crystal	space group	theory	energy above hull [meV/atom]	cohesive energy [eV/atom]	density [g/cm³]	formation energy with spin-orbit coupling [eV/atom]
Rb2CuTaS4	Fddd	r2SCAN+rVV10	0.0	4.58	4.11	-1.269